The neutral V_Se defect in Ge2Se3 in #14 was studied in r2SCAN+rVV10, where its change in net magnetic moment per vacancy equals 0.00 Bohr magnetons.
sodium tetrachlorobismuthate (NaBiCl4) in #13 was studied in r²SCAN, where its rigidity modulus equals 8 GPa and its elastic modulus equals 22 GPa.
Zn2InSbO6 in R3 was studied in r²SCAN, where its K_0 equals 184 GPa.
Mn6Ga2C in #123 was studied in r²SCAN, where its elongation of the equilibrium morphology equals 1.02, its ECS flatness equals 1, its area fraction of the dominant facet family in the Wulff shape equals 43 %, its area-averaged γ of the equilibrium crystal shape (ECS) equals 1.58 J m-2, its formation energy of a 5 nm nanoparticle equals 0.005 eV/atom and its sphericity of the Wulff shape equals 0.93.
Within HSE06, LaO(O2) in #63 is found to have a V/N of 13.5 Å³ per atom.
Within r²SCAN, β-lithium phosphate is found to have a mass per unit volume of 2.50 g/cm3, an energy relative to competing phases of -152 meV/atom and a cohesive energy (E_coh) of 5.01 eV/atom. As measured, it has a density of 2.46 g/cm³ (lithiophosphate, measured specific gravity).
Within r²SCAN, Nd2Pd21As6 in Fm-3m is found to have a heat of formation of -0.54 eV/atom.
The (10-17) facet of KPrO2 in #166 was studied in r²SCAN, where its γ_surf equals 0.66 J m-2.
ZrTaZn6 in P4/mmm was studied in r²SCAN, where its rigidity modulus equals 63 GPa and its elastic modulus equals 162 GPa.
Nb5S8 in #149 was studied in r2SCAN+rVV10, where its V/N equals 18.5 Å³ per atom.
antiperovskite Sr3SbN in #221 was studied in r²SCAN, where its heat of formation equals -1.13 eV/atom.
The (101) surface of K4TeO5 in I4 was studied in r²SCAN (remark: may be polar), where its γ_surf equals 0.45 J m-2.
Within the study of a defect (r2SCAN, against HSE06's band edges), the Ti_Ta defect in monoclinic lanthanum tantalate is found to have a ΔE_f of the defect at midgap under optimal growth conditions for its formation of 0.33 eV.
The C_i defect in Hf2BBi in #194 was studied in r²SCAN, where its relaxation volume Ω_rel of an interstitial carbon atom equals 11.8 Å^3 and its net cell magnetic moment change ΔM for one added C atom equals 0.00 Bohr magnetons.
Within r²SCAN, the (102) facet of Y4C5 in #10 is found to have a γ_surf of 1.34 J m-2.
Within r²SCAN, the Na_i defect in orthorhombic magnesium silicon nitride in #33 is found to have a relaxation volume Ω_rel of an interstitial sodium atom of 15.6 Å^3 and a net cell magnetic moment change ΔM for one added Na atom of 0.00 Bohr magnetons.